Computed values

Within GGA-PBE, a freestanding sheet of molybdenum diselenide (+0.5% uniaxial strain in its plane, at right angles to a shortest lattice vector) is found to have an E$_{vac}$ − E$_{VBM}$ of 5.33 eV. Within MS2, a sheet of Zr2Se3S (-3% biaxial strain in its plane) is found to have an E$_{vac}$ − E$_{VBM}$ of 5.71 eV. Within LDA, a freestanding sheet of InGaSSe (remark: doubtful) is found to have an E$_{vac}$ − E$_{VBM}$ of 6.31 eV. A freestanding sheet of boron nitride (+1.6% biaxial strain in its plane) was studied in r²SCAN, where its E$_{vac}$ − E$_{VBM}$ equals 6.10 eV. A freestanding sheet of ZrTiSn$_{2}$S$_{8}$ was studied in LAK, where its E$_{vac}$ − E$_{VBM}$ equals 7.04 eV. Within GGA-PBE, a freestanding sheet of TiSnF$_{8}$ (-2% biaxial strain in its plane) is found to have an E$_{vac}$ − E$_{VBM}$ of 10.71 eV. A freestanding sheet of PTeAsSe$_{2}$ (+6% uniaxial strain in its plane, at right angles to a shortest lattice vector, other dimensions held) was studied in PW91 (remark: doubtful: the k-points may have missed a band edge, or a crossing of bands), where its E$_{vac}$ − E$_{VBM}$ equals 4.51 eV. A freestanding sheet of MoSSe was studied in HSE03 (remark: doubtful), where its E$_{vac}$ − E$_{VBM}$ equals 6.32 eV. Within HSE03, a freestanding sheet of lead monoxide (-2.4% uniaxial strain in its plane, at right angles to a shortest lattice vector) is found to have an E$_{vac}$ − E$_{VBM}$ of 5.34 eV. Within HSEsol, a freestanding sheet of In$_{2}$GaAl$_{3}$S$_{9}$ (on the lattice of In2GaSb3S9) (remark: doubtful) is found to have an E$_{vac}$ − E$_{VBM}$ of 7.46 eV. A freestanding sheet of bismuth oxide iodide was studied in GGA-PBE, where its E$_{vac}$ − E$_{VBM}$ equals 6.23 eV. A sheet of GeBiSbS4 (+0.5% biaxial strain in its plane) was studied in GGA-PBE (remark: doubtful), where its E$_{vac}$ − E$_{VBM}$ equals 5.77 eV.